DFT results

When orthorhombic SiS2 [Ibam] (-1.5% uniaxial strain along [010]) is calculated with DD-PBE0, the calculated minimum direct band gap is 4.862 eV.
We ran PBE0-1/3 on In4NPAs2 [P-4m2] (remark: doubtful: the run may have ended in a false, metastable or unconverged electronic or spin state) and found that its calculated minimum direct band gap is 0.653 eV.
When HfSn$_{2}$GeO$_{8}$ [C2/m] is calculated with DFT-LDA, the calculated minimum direct band gap is 1.904 eV.
We ran GGA-PBEsol on MgBe$_{2}$N$_{2}$ [P$\bar{3}$m1] and found that its calculated minimum direct band gap is 5.037 eV.